Computed values

Formula & System & Functional & Remark & IR intensity per cell with the field normal to the surface [km/mol] \\
\hline
α-cristobalite SiO2(101) with 4.9 single silanols per nm² & band of the symmetric C-H stretch of CH3 bonded to C (6 modes per cell) at the reacting site after the step O-H* + Hf(OiPr)4 → O-Hf(OiPr)3* + iPrOH, 1.6 nm² cell & r2SCAN+rVV10 & not checked against measurements; the product may have lower forms & 26 \\
clean Ru(0001) surface & band of the bend of CH bonded to two C and Ru (mixed with the C-C stretch of CH bonded to two C and Ru; the 4th highest in wavenumber of 6 such; 2 modes per cell) at the reacting site after the step RuCp2 → C10H9Ru* + H* (RuCp2 dissociates at a C-H bond of a ring), lateral cell size 1.0 nm² & PBEsol & not checked against measurements; the product may have lower forms & 2.7 \\
(110)-oriented silicon with hydrogen surface termination outside the reaction site & band of the bend of SiH bonded to three Si (the higher in wavenumber of 2 such; one mode per cell) beside the reacting site before the step SiH3CH3(g) → SiH2CH3* + H* (at two bonded surface atoms (bare Si and bare Si)), lateral cell size 1.3 nm² & rev-vdW-DF2 & not checked against measurements & 0.3 \\
clean Mo(110) surface & band of the antisymmetric C-H stretch of CH3 bonded to three Mo (one mode per cell) at the reacting site after the step AlMe2(OiPr) → AlMe(OiPr)* + Me*, lateral cell size 1.1 nm² & r2SCAN+rVV10 & not checked against measurements; the product may have lower forms & 0.0 \\